{"compound": "Mg-substituted wurtzite BeO (25% cation-site substitution)", "system": "stress-free, one quasi-random Be36Mg12O48 cell", "method": "hybrid DFT (HSE06)", "remark": "not checked against measurements", "open-circuit longitudinal sound velocity along the c axis [km s⁻¹]": 10.47}
{"compound": "monoclinic hafnium(IV) oxide", "space_group": "P2₁/c", "system": "Cr_Hf defect, charge +2, spin 1, about C1 symmetry, nucleus: O with 1 Cr at 1.65 Å and 2 Hf at 2.30 to 2.81 Å, 1.65 Å from the atom with the most spin", "method": "r2SCAN on HSE06 geometries", "remark": "a lower, rearranged state exists; in a test radical the isotropic part was over 25% off the all-electron value", "isotropic hyperfine interaction with the oxygen-17 nucleus [MHz]": 0.45, "uniaxial hyperfine constant b of the oxygen-17 nucleus (A∥ = a + 2b) [MHz]": 5.60}